With r²SCAN, averaged at 300 K, over all directions, we obtain for TiK2TeO6 (space group Fm-3m) an avg. m_h* of 1.86 m0.
With r²SCAN, averaged at 300 K, over all directions, we obtain for Mg2Hf2C3N8 (space group R-3m) an avg. m_h* of 2.72 m0.
Calculations on InZnAgF6 (space group R3) with r²SCAN+rVV10, averaged at 300 K yield an avg. m_h* of 9.46 m0.
Calculations on AlGaAgNaO4 (space group P2/m) with r²SCAN+rVV10, averaged at 300 K yield an avg. m_h* of 2.88 m0.
With r²SCAN+rVV10, without spin-orbit coupling, averaged at 300 K, over all directions, we obtain for Hf3OS5 (space group P21/m) an avg. m_h* of 1.11 m0.
With r²SCAN, averaged at 300 K, over all directions, we obtain for HfC2N4 (space group Pbcn) an avg. m_h* of 1.27 m0.
Calculations on Mg2GeS4 (space group Imma) with r²SCAN+rVV10, averaged at 300 K yield an avg. m_h* of 1.09 m0.
Calculations on ordered Mg0.2Zn0.8O (space group Cmc21) with r²SCAN, averaged at 300 K, over all directions yield an avg. m_h* of 2.53 m0.
Calculations on Na4PoO5 (space group P-1) with r²SCAN, averaged at 300 K, over all directions yield an avg. m_h* of 18.14 m0.
Calculations on Ga2Ca3Si3O12 garnet with r²SCAN, averaged at 300 K, over all directions yield an avg. m_h* of 7.41 m0.
Calculations on In2ZnNF5 (space group Pmn21) with r²SCAN+rVV10, averaged at 300 K yield an avg. m_h* of 3.64 m0.
With r²SCAN+rVV10, without spin-orbit coupling, averaged at 300 K, we obtain for Sn2PbS5 (space group Pnma) an avg. m_h* of 0.70 m0.
Calculations on YWB4 (space group Pbam) with r²SCAN+rVV10, without spin-orbit coupling, averaged at 300 K, over all directions yield an avg. m_h* of 0.38 m0.
Calculations on BeAg2GeS4 (space group I-4) with r²SCAN, averaged at 300 K, over all directions yield an avg. m_h* of 1.45 m0.
Calculations on Ga2InCa2GeSi2O12F (space group P21/m) with r²SCAN, averaged at 300 K, over all directions yield an avg. m_h* of 3.59 m0.
With r²SCAN+rVV10, averaged at 300 K, we obtain for SnNa2S3 (space group C2/m) an avg. m_h* of 1.21 m0.
With r²SCAN, averaged at 300 K, over all directions, we obtain for HfCa4N4 (space group P-1) an avg. m_h* of 2.74 m0.
With r²SCAN, averaged at 300 K, over all directions, we obtain for BiF3 (space group R-3c) an avg. m_h* of 0.31 m0.
With r²SCAN+rVV10, without spin-orbit coupling, averaged at 300 K, over all directions, we obtain for PtPd3Cs2Se6 (space group R-3m) an avg. m_h* of 2.43 m0.
Calculations on PbLa2S4 (space group I-42d) with r²SCAN+rVV10, without spin-orbit coupling, averaged at 300 K yield an avg. m_h* of 1.44 m0.
Calculations on Ca3PbS4 (space group I4/mmm) with r²SCAN+rVV10, averaged at 300 K yield an avg. m_h* of 0.22 m0.
Calculations on Hf3O3N2 (space group Cmcm) with r²SCAN, without spin-orbit coupling, averaged at 300 K, over all directions yield an avg. m_h* of 1.20 m0.
With r²SCAN+rVV10, without spin-orbit coupling, averaged at 300 K, over all directions, we obtain for NbKS2 (space group P-6m2) an avg. m_h* of 0.56 m0.
Calculations on GeSiBr (space group P-3m1) with r²SCAN, averaged at 300 K, over all directions yield an avg. m_h* of 0.53 m0.